At the PBEsol at r2SCAN's lattice level, F on O's site next to P on Si's site in Si2N2O (space group Cmc21) (charge 0, C1 symmetry) shows a d(F–Si) at the defect of 1.592 Å.